Calculated properties

Within r2SCAN+rVV10, a surface Ti atom (bonded to 5 O and H; 0.8 Å below the adsorbate-free surface's top heavy atom) beside intact adsorbed SiH3(NiPr2) on clean anatase TiO2(101) (coverage 0.86 per nm²) is found to have a shortest Ti-O bond distance of 1.81 Å, a d_max(Ti–O) of 2.04 Å and a Ti-H bond distance of 2.12 Å.